Computed values

| Compound | Space group | Case | Theory | Remark | Result |
|---|---|---|---|---|---|
| SrPbTi$_{2}$O$_{6}$ | P4/mmm | - | DFT-PBEsol | - | cell parameter a 3.904 Å; lattice parameter c 7.815 Å; D$_{calc}$ 6.782 g/cc; mean distance to the closest neighbouring atom 2.109 Å; shortest center-to-vertex distance in the Pb coordination polyhedron 2.761 Å; maximum first-shell bond length around lead 2.792 Å |
| half-Heusler HfNiPb | - | - | PET-OMat-S (machine-learned potential) | - | V/N 19.9 Å3/atom |
| Y$_{6}$ScInN$_{8}$ | R$\bar{3}$m | -3% biaxial strain in the (10-10) plane, other dimensions held | PET-OMat-S (machine-learned potential) | - | energy relative to the unstrained structure 33.14 meV per atom; half-trace of the in-plane stress tensor (compression negative) -13.43 GPa |
| PdNi3GeSi3 | Pm | - | DFT-PBE | - | formation energy per atom -0.43 eV/atom |
| SiSn | Fmmm | -3.6% biaxial strain in the (010) plane | hybrid DFT (HSE06) | - | computed band-gap energy 0.00 eV |
| PbSbAsO6 | P-31c | - | DFT-PBEsol | - | computed smallest direct gap 2.380 eV |
| In$_{2}$PAs | P$\bar{4}$m2 | - | DFT-PBE | - | formation energy per atom -0.23 eV/atom |
| CoAg2Al5 | P-3m1 | +0.8% uniaxial strain along [0001] | DFT-PBE | - | average transverse strain -0.203 % |
| MgCd$_{2}$SnO$_{4}$ | Amm2 | +1% uniaxial strain along [010] | MACE-MPA-0+D3(BJ) (machine-learned potential) | doubtful: it relaxed to a cell whose proportions differ from the given one's by over 8% | energy relative to the unstrained structure 0.233 meV per atom; σ (uniaxial, tension positive) 0.507 GPa |
| Ba$_{2}$TiTaO$_{6}$ | P4/mmm | -2% biaxial strain in the (001) plane | DFT-PBE | - | computed band-gap energy 0.00 eV |
| ZrAgZnC$_{2}$ | I$\bar{4}$m2 | -0.8% biaxial strain in the (001) plane | DFT-PBE | - | cell parameter a 4.025 Å; lattice parameter c 11.70 Å; D$_{calc}$ 5.056 g/cc; mean distance to the closest neighbouring atom 2.126 Å; shortest center-to-vertex distance in the C coordination polyhedron 2.091 Å; maximum first-shell bond length around carbon 2.178 Å |
| IrMoO$_{5}$ | Pmma | - | DFT-PBEsol | - | computed band-gap energy 0.00 eV |